Within B2GP-PLYP-D3(BJ)//ωB97X-D3(BJ), the formation of the PdF3⁺/F⁻ ion pair in electron collisions with free PdF4 molecules (remark: not checked against measurements; a ground state's spin is unsure) is found to have a thermochemical reaction threshold ΔE(0 K) of 10.61 eV.
Within RPBE ΔSCF on r²SCAN+rVV10 geometries, a Cl atom (in Cl3Si; bonded to Si) of reacted SiCl4 (split into Cl3Si (on Ru) and Cl (on Ru)) on bare Ru(0001) (coverage 0.99 per nm²) (remark: not checked against measurements; other products may be lower) is found to have a Cl 2p3/2 binding energy shift relative to Cl bonded to Si in gas-phase SiCl4 (work function of the adsorbate-free surface added) of -2.66 eV.
Within ωB97M-V//ωB97X-D3(BJ), the gas-phase dissociative electron attachment e⁻ + In(allyl)2 → In(allyl)⁻ + allyl (remark: not checked against measurements) is found to have a thermochemical reaction threshold ΔE(0 K) of 0.15 eV.
charge-compensated Y/Sc co-doped polar orthorhombic HfO2 (Pca2_1) with Y on 3.12% and Sc on 3.12% of cation sites and vacancies on 1.56% of O sites (zero external stress, single Hf30YScO63 SQS cell, concerted ferroelectric switching by O migration across the cation layers via Pbcm) was studied in DFT-r2SCAN (remark: the same calculation in r2SCAN+rVV10 missed its lab check; real films switch at far lower fields), where its intrinsic coercive field from max. dE/dP along the path, forward switching equals 19.0 MV/cm and its intrinsic coercive field from max. dE/dP along the path, backward switching equals 19.0 MV/cm.